First-principles data

Task: estimate the r²SCAN with spin–orbit coupling result for BaMoTeO$_5$F$_2$ (space group P2$_1$/c).
Answer: valence spin splitting 0.00 meV, valence spin splitting coefficient α 0.00 eV Å, conduction spin splitting 0.00 meV and conduction spin splitting coefficient α 0.00 eV Å

Q: What does r2SCAN meta-GGA give for LiCuNpSe$_3$ (space group Cmcm)?
A: The nearest neighbours (Cu–Se) is 2.40 Å, the nearest neighbours (Np–Se) is 2.83 Å and the nearest neighbours (Li–Se) is 2.94 Å.